Task: estimate the HSE06 on r2SCAN geometries result for an O atom (bonded to 2 Ga and 1 Zn at 1.83 to 2.06 Å) in reduced-density amorphous InGaZnO4 (ρ = 5.24 g cm⁻³) (pristine, quenched model 4) (remark: such values missed their lab check; a learned potential made the glass).
Answer: ¹⁷O quadrupole coupling constant (C_Q) 4.53 MHz

Q: What does DFT-PBEsol give for a single Co atom adsorbed at the B step edge (triangular microfacet) of Cu(111)?
A: The adatom energy at the step bottom relative to the terrace is -0.846 eV.

Q: What does B3LYP-D4/C-PCM give for the first transition state in the aqueous cleavage of the Si-O bond of Si(OH)3-OSiH3 (a cluster model of SiO2) by water (helped by F⁻) (3 further explicit waters, etchant at 1 mol/L, associative path; at this point: Si-O forms and H transfer)?
A: The Si–O distance to the leaving group is 1.680 Å, the modulus of the imaginary frequency ωi is 144 cm⁻¹, the interatomic distance r(Si-O) for the developing bond is 2.271 Å and the angle of the bond being formed to the leaving-group bond is 180 °.

Task: estimate the r2SCAN+rVV10 result for a surface Al atom (bonded to 3 O, and to Cl of the adsorbate; 0.4 Å above the adsorbate-free surface's top heavy atom) beside reacted BCl3 (split into BCl2 (on Al and O) and Cl (on Al)) on clean α-Al2O3(0001) surface (coverage 0.73 × 10¹⁴ cm⁻²) (remark: other products may be lower).
Answer: d_min(Al–O) 1.70 Å, Al-O bond length (max) 1.81 Å and d(Al–Cl_ads) 2.27 Å

Q: What does DFT (r2SCAN) give for interstitially incorporated Sn in amorphous W2N (initial guess: largest voids, structure relaxed, mean across sites) (remark: a learned potential made the glass)?
A: The net atomic charge of Sn at its resting site from Bader analysis is 0.43 e, the V_Bader(Sn) at the energy minimum is 18.4 Å^3, the local magnetic moment of Sn in the relaxed position is 0.0 μ_B and the nearest-neighbor distance of Sn in the relaxed structure is 2.42 Å.

Q: What does collision theory for hard spheres 5 Å across give for the gas-phase ligand exchange Cu(iPr-amd) + Zn(C2H5)2 → Cu(C2H5) + Zn(iPr-amd)(C2H5) (iPr-amd: N,N'-diisopropylacetamidinate) (remark: not checked against measurements; no saddle was found, and the real rate may be far lower; the pair may be trapped as a complex)?
A: The upper-bound log₁₀[k∞(100 °C)/(cm³ molec⁻¹ s⁻¹)] is -9.6, the upper-bound log₁₀[k∞(200 °C)/(cm³ molec⁻¹ s⁻¹)] is -9.5, the upper-bound log₁₀[k∞(300 °C)/(cm³ molec⁻¹ s⁻¹)] is -9.5 and the upper-bound log₁₀[k∞(400 °C)/(cm³ molec⁻¹ s⁻¹)] is -9.5.

Q: What does optB88-vdW//r2SCAN+rVV10 give for the reaction CHO2* → H* + CO2 at a full inhibitor layer of HCOOH (bound by HCOOH → CHO2* + ½ H2; 5.6 per nm²) on TiN(100) (clean surface) (1.78 nm² periodic slab model) (remark: r2SCAN+rVV10 missed its lab check on layers' densities and losses)?
A: The reaction energy with products adsorbed is 2.04 eV, the ΔE_rxn to the separated products is 2.79 eV and the ΔE_des (gaseous product) is 0.75 eV.

Task: estimate the hybrid DFT (HSE06) result for wurtzite AlN doped with 25% In on the cation sites, with the dopants aligned in continuous columns along the c axis (monodomain state, Al36In12N48 cell at its equilibrium lattice parameters) (remark: not checked against measurements).
Answer: e33 1.36 C/m2, e31 -0.58 C/m2, e15 -0.36 C/m2 and piezoelectric stress constant e31,f of a clamped thin film -0.99 C/m2

Task: estimate the B2GP-PLYP-D3(BJ)//ωB97X-D3(BJ) result for the reaction GeHI3(g) + e⁻ → GeHI2⁺(g) + I(g) + 2e⁻ (remark: not checked against measurements).
Answer: thermochemical threshold at 0 K 10.08 eV

Task: estimate the B2GP-PLYP-D3(BJ)//ωB97X-D3(BJ) result for the gas-phase dissociative ionization e⁻ + Rh(Me-amd)(C2H4)2 → Rh(Me-amd)(C2H4) + C2H4⁺ + 2 e⁻ (Me-amd: N,N'-dimethylacetamidinato) (remark: not checked against measurements).
Answer: thermochemical threshold at 0 K 12.06 eV

Q: What does scalar-relativistic r2SCAN give for the isolated neutral Te–W diatomic system (lowest state found, V(r)/(Z_1Z_2e²/4πε_0r)) (remark: not checked against measurements)?
A: The screening function at an interatomic distance of 0.9 Å is 0.00763 and the screening function at an interatomic distance of 1 Å is 0.00541.

Q: What does rev-vdW-DF2 give for the reaction (Cp)* → cyclo[CCHCHCHCH]* + H* on Ni/Si-terminated NiSi(111) precovered with 13.0 Si per nm² (periodic surface cell of 1.16 square nanometres)?
A: The C-H bond length in the transition state (breaking bond) is 1.81 Å, the magnitude of the imaginary frequency at the transition state in the rigid-slab approximation is 497 cm⁻¹, the net Bader charge on the adsorbate in the activated complex is -1.38 e and the change in forward activation energy on including zero-point energy is -0.22 eV.

Task: estimate the LAK on r2SCAN geometries result for an O atom (bonded to 2 In and 2 Zn; 3.19 Å from the defect) at interstitial H (charge +1; as a hydroxyl; nearest metals In at 2.3 Å, Zn at 2.5 Å, In at 2.6 Å, In at 2.6 Å and In at 2.9 Å) in amorphous In-Zn oxide (In:Zn = 1:1) (remark: such values missed their lab check; a learned potential made the glass).
Answer: ¹⁷O quadrupole coupling constant (C_Q) 1.04 MHz

Task: estimate the rev-vdW-DF2//r2SCAN+rVV10 result for the HCOOH/anatase TiO2(101) adsorption system with a bare substrate (molecular adsorption, coverage 0.86 nm⁻²).
Answer: adsorption energy, defined as E(adsorbate/surface) − E(surface) − E(free adsorbate) -1.09 eV

Q: What does hybrid DFT (HSE06) give for the near-interface indium dangling bond (backed by two phosphorus atoms and one oxygen atom) in a stack of Al2O3 on indium-terminated InP(001) (0.5 Å into the InP from interface 1, the upper cation-terminated (001) face of InP against Al2O3, total charge 0, reaction: In• + H2 → In-H + H) (remark: one path at one site in one model; the released atom ends up bonded, not free; not checked against measurements)?
A: The EIS − E(DB⁰) − E(H2, gas) is 0.07 eV, the ETS relative to neutral DB + H2(g) is 1.26 eV and the reaction energy referenced to isolated reactants, with the products fully separated is 1.77 eV.

Q: What does LAK give for LaOs2 [P63/mmc] (r2SCAN structure)?
A: The a-axis ρ₀λ figure of merit in the constant-mean-free-path approximation is 11.7 ×10⁻¹⁶ Ω m², the c-axis ρ₀λ figure of merit in the constant-mean-free-path approximation is 14.7 ×10⁻¹⁶ Ω m² and the ρ×λ figure of merit (constant mean free path, from the isotropic average of the conductivity tensor) is 12.5 ×10⁻¹⁶ Ω m².

Task: estimate the rev-vdW-DF2//r2SCAN+rVV10 result for the reaction RuO4 → RuO3* + O* at a full inhibitor layer of 1,2,4-triazole (bound by triazole → C2H3N3*; 3.8 per nm²), less one molecule per cell, on Ru(0001) (clean surface) (1.57 nm² periodic slab model) (remark: not checked against measurements; from a constrained structure, not a true saddle).
Answer: ΔETS (vs. separated reactants) -4.35 eV and change in transition-state energy on inhibition, inhibited minus uninhibited, most favourable site on each surface 0.19 eV

Task: estimate the r2SCAN+rVV10 result for a surface W atom (bonded to 10 W, and to C and O of the adsorbate; 0.1 Å above the adsorbate-free surface's top heavy atom; one of 2 alike) beside the adsorbed product of the step CoCp(CO)2 → Co(C5H5)(CO)* + CO* on bare W(110) slab (coverage 0.88 × 10¹⁴ cm⁻²) (remark: the product may have lower forms).
Answer: lower end of the W–W bond-length range 2.69 Å, largest bonded W–W distance 3.17 Å, d(W–C_ads) 2.21 Å and d(W–O_ads) 2.23 Å

Task: estimate the hybrid DFT (HSE06) result for the V_B-C_B associate in c-BN (ground-state configuration in each charge state) (remark: not checked against measurements).
Answer: thermodynamic transition level ε(-1/-2) relative to the valence band maximum at a hydrostatic volumetric strain of -1.5% 2.991 eV, thermodynamic transition level ε(-1/-2) relative to the valence band maximum at a hydrostatic volumetric strain of +1.5% 2.915 eV, charge transition level ε(-1/-2) relative to the VBM at -2% biaxial strain in the (001) plane, most favorable defect orientation 2.982 eV, charge transition level ε(-1/-2) relative to the VBM at +2% biaxial strain in the (001) plane, most favorable defect orientation 2.735 eV, thermodynamic transition level (-1/-2) relative to the valence band maximum, uniaxial stress along [110] giving -1% strain, energetically preferred orientation 2.967 eV and thermodynamic transition level (-1/-2) relative to the valence band maximum, uniaxial stress along [110] giving +1% strain, energetically preferred orientation 2.891 eV

Q: What does ωB97M-V//r2SCAN+rVV10 give for the reaction SiH4(g) + H* → SiH3* + H2(g) (exchange with a surface group; the molecule's H atom bonds to the surface group's H atom, and the rest of the molecule stays on the surface) at a surface Al atom on AlN(0001) with adsorbed H (0.75 ML H coverage, 1.00 nm² surface cell) (remark: not checked against measurements)?
A: The adsorption energy before reaction (negative if bound) is -0.95 eV, the reaction energy from separated reactants to separated products is -0.35 eV, the reaction energy from separated reactants to adsorbed products, before desorption is -0.77 eV and the desorption energy of the volatile product is 0.42 eV.

Q: What does rev-vdW-DF2 give for C adatoms on the mixed Ru–Si-terminated (110) surface of CsCl-type RuSi (periodic surface cell of 0.97 square nanometres) (remark: the surface itself rearranges; lies above a mixture of thinner and denser layers in rev-vdW-DF2)?
A: The WF at 6.2 per nm² is 4.99 eV, the Δq_Bader per adsorbate (mean, negative for electron gain) at 6.2 nm⁻² is -1.78 e, the WF at 8.2 per nm² is 4.92 eV, the Δq_Bader per adsorbate (mean, negative for electron gain) at 8.2 nm⁻² is -1.72 e, the WF at 10.3 per nm² is 5.23 eV and the Δq_Bader per adsorbate (mean, negative for electron gain) at 10.3 nm⁻² is -1.81 e.

Task: estimate the optB88-vdW//rev-vdW-DF2 result for N2H4* → NH2NH* + H* on Ir(111) precovered with 7.8 F/nm² (periodic surface cell of 1.03 square nanometres) (remark: the same calculation in rev-vdW-DF2 missed its lab check on clean surfaces' barriers; the barrier may be too high, as the path starts above the reactants' lowest state).
Answer: energy barrier for the surface reaction from the adsorbed initial state 1.74 eV, reverse reaction barrier with respect to separately adsorbed products 1.11 eV and transition-state energy relative to that on the clean surface, both referenced to the gas phase -1.11 eV

Task: estimate the r2SCAN+rVV10 result for the reaction Si-CH3 + H2O → Si-OH + CH4 of one molecule with one Si-CH3 bond in amorphous organosilicate dielectric (SiCOH) averaging 0.67 methyl groups per silicon atom (simulated as Si27C18O45H54) (3 typical bonds, averaged) (remark: barely checked against measurements; the glass is a bond-switching model; probably about 0.2 eV too low, to judge by coupled cluster on molecules).
Answer: ΔE‡ (relative to the separated gas molecule and glass) 1.72 eV and Ea (from the molecule's lowest state next to the bond) 2.16 eV

Task: estimate the optB88-vdW//rev-vdW-DF2 result for the reaction Si2H6* + F* → SiH3SiH2* + HF* on Si-terminated C54-TiSi2(111) (remark: the same calculation in rev-vdW-DF2 missed its lab check).
Answer: barrier height from the separately adsorbed reactants 1.71 eV

Task: estimate the ωB97X-D3(BJ) result for gaseous SbO(OH)⁻ (doublet, anion of: hydroxooxoantimony).
Answer: energy of zero-point vibrations 0.407 eV

Task: estimate the HSE06-D3(BJ)//r2SCAN+rVV10 result for bis(ethylcyclopentadienyl)ruthenium adsorbed on chlorinated monoclinic HfO2(-111) slab with a terminal Cl density of 2.3 nm⁻² and a bridging Cl density of 6.9 nm⁻² (1.31 nm² periodic slab model) (remark: not checked against measurements; includes the strain of a crowded layer).
Answer: molecular adsorption energy (negative if bound) -0.86 eV

Q: What does HSE06 on r2SCAN geometries give for Ge:In (Fd-3m, [In] = 6.8×10²⁰ cm⁻³, 1.56% of Ge sites) (periodic charge-neutral doping, pristine r2SCAN lattice constants, SOC not included, using the L-valley conduction band edge) (remark: not checked against measurements)?
A: The undoped-host Γ-valley offset EΓ − Ec is -0.042 eV, the Gamma-valley energy shift with respect to the CB edge due to doping is 0.010 eV, the energy of the Δ valley (0.81 of the way from Γ to X) above the conduction band minimum in the undoped host is 0.322 eV and the doped-minus-undoped energy of the conduction valley at fraction 0.81 along Γ–X, each referenced to its own band edge is -0.009 eV.

Q: What does scalar-relativistic PBE0 give for the isolated neutral Mg–Ir diatomic system (vs. Ecm, classical scattering on the repulsive part of V(r), lowest state found) (remark: not checked against measurements)?
A: The σm at 100 eV is 3.75 Å², the σm at 300 eV is 2.30 Å², the σm at 1000 eV is 1.19 Å² and the σm at 3000 eV is 0.600 Å².

Task: estimate the DFT (r2SCAN) result for an O vacancy in amorphous Ga-Zn oxide (Ga:Zn = 1:1) (162-atom sample no. 8) (remark: a learned potential made the glass; not checked against measurements; the RPA puts such levels lower in energy).
Answer: energy of the conduction band minimum relative to the (+2/0) transition level, between each charge state's most favourable site -0.40 eV

Q: What does PBEsol on r2SCAN+rVV10 geometries give for a freestanding ZrO2 membrane with (011) faces and 8 cation layers, derived from the polar oIII polymorph (Pca2_1) (c-axis polarization, per 38 Å² cell: 1 extra F⁻ on the positive side, 1 F in place of O on the negative side) (remark: not checked against measurements; rough, as the bare film leaves this phase)?
A: The total-energy change from the pristine slab per charge pair introduced at the surfaces, with HF as reactant and H2O as product (negative = exothermic) is -1.606 eV.

Task: estimate the DFT (r2SCAN) result for interstitial H in amorphous Ga-Zn oxide (Ga:Zn = 5:1) (charge -1, with H bonded to Ga at 1.54 Å, Ga at 1.81 Å, and 2.41 Å from the nearest O) (remark: a learned potential made the glass; this method's wavenumbers just missed their lab check).
Answer: highest hydrogen mode frequency, harmonic 2118 cm⁻¹ and Bader charge of H -0.43 e

Task: estimate the r2SCAN+rVV10 result for epitaxial Pd strained to the in-plane lattice of Au(100) (remark: this method missed its lab check on wetting).
Answer: binding energy per atom of the first monolayer relative to free atoms (positive = bound) 4.18 eV and subsurface burial energy of the first monolayer, per atom (negative if burial is favored) -0.49 eV